Task: estimate the HSE06 ΔSCF on r2SCAN+rVV10 geometries result for a surface Ga atom (bonded to 3 O, and to N of the adsorbate; 0.1 Å below the adsorbate-free surface's top heavy atom) beside intact adsorbed pyridine on bare β-Ga2O3(010) (coverage 0.73 per nm²) (remark: its lab check passed, but had no case like this; the surface is metastable, as it has a lower form; its calibration, in a metal, may not carry over).
Answer: Ga 2p3/2 BE (vs. E_vac of the adsorbate-free surface, one-point calibration to experiment) 1123.08 eV

Task: estimate the PBEsol ΔSCF on r2SCAN+rVV10 geometries result for a surface Ga atom (bonded to 3 As, and to Cl of the adsorbate; 0.7 Å below the adsorbate-free surface's top heavy atom) beside intact adsorbed Cl2 on bare In0.5Ga0.5As(110) (coverage 0.69 per nm²) (remark: its lab check passed, but had no case like this; the alloy is an ordered stand-in; its calibration, in a metal, may not carry over; at best metastable, as a reacted form is lower).
Answer: Ga 2p3/2 BE (vs. E_vac of the adsorbate-free surface, one-point calibration to experiment) 1121.86 eV

Q: What does HSE06 ΔSCF on r2SCAN+rVV10 geometries give for a surface Ga atom (bonded to 4 O, and to F of the adsorbate; 1.1 Å below the adsorbate-free surface's top heavy atom) beside the adsorbed product of the step O-H* + O-MoF5* → (O)2MoF4* + HF (earlier: MoF6 binds at O-H and loses F as HF) on a-InGaZnO4 functionalized with OH at 6.9 groups/nm² (surface coverage 0.86 nm⁻²) (remark: its lab check passed, but had no case like this; one small patch, and a learned potential made the glass; the surface is metastable, as it has a lower form; its calibration, in a metal, may not carry over; the product may have lower forms)?
A: The Ga 2p3/2 BE (vs. E_vac of the adsorbate-free surface, one-point calibration to experiment) is 1122.74 eV.

Task: estimate the HSE06 ΔSCF on r2SCAN+rVV10 geometries result for a surface Ga atom (bonded to 3 N, and to F of the adsorbate; 0.1 Å below the adsorbate-free surface's top heavy atom; Ga-N 1.83 to 1.93 Å, Ga-adsorbate F 2.04 Å) beside intact adsorbed SiF4 on bare (10-10) face of GaN (surface coverage 1.01 nm⁻²) (remark: its lab check passed, but had no case like this; partly dissociated, with a bond stretched by over 18%; its calibration, in a metal, may not carry over).
Answer: Ga 2p3/2 BE (vs. E_vac of the adsorbate-free surface, one-point calibration to experiment) 1122.16 eV

Task: estimate the r2SCAN ΔSCF on r2SCAN+rVV10 geometries result for a surface Ga atom (bonded to 3 As, and to O of the adsorbate; 0.4 Å below the adsorbate-free surface's top heavy atom; one of 3 alike) beside reacted N2O (split into N2 (with no bond to the surface) and O (on Ga)) on bare (110) face of GaAs (surface coverage 0.74 nm⁻²) (remark: its lab check passed, but had no case like this; its calibration, in a metal, may not carry over; other products may be lower).
Answer: Ga 2p3/2 BE (vs. E_vac of the adsorbate-free surface, one-point calibration to experiment) 1121.84 eV

Task: estimate the r2SCAN ΔSCF on r2SCAN+rVV10 geometries result for a Ga atom (in C2H6GaO; bonded to O and C, and to 2 O of the surface) of the adsorbed product of the step O-GaEt2* + H2O → O-GaEt(OH)* + C2H6 (earlier: GaEt3 binds at O-H and loses Et as C2H6) on hydroxylated (-111) face of monoclinic-phase HfO2 bearing 2.3 terminal and 2.3 bridging OH groups per square nanometer (surface coverage 0.76 nm⁻²) (remark: its lab check passed, but had no case like this; its calibration, in a metal, may not carry over; the product may have lower forms).
Answer: Ga 2p3/2 BE (vs. E_vac of the adsorbate-free surface, one-point calibration to experiment) 1122.69 eV